crystal & symmetry & system & theory & remark & workfunction [eV] \\
\hline
Bi2Sb2S3Te3 & - & P substituting for S (next to 3 Sb) in a sheet, 1 in 6 & HSE06 & doubtful & 5.6 \\
CoAl4 (0 0 1) & I4/m & 5.7 Å thick film & PBEsol & - & 4.5 \\